Computed values

Si on Al's site near the interface of amorphous Al2O3 on amorphous InGa3Zn2O8, 0.3 Å into the amorphous InGa3Zn2O8 from interface 1, at a site bonded to 5 O / DFT-HSE06 (remark: one site in one model; shallow levels aren't counted) / most stable charge state over the full E_F range of the a-InGa3Zn2O8 bandgap 1 e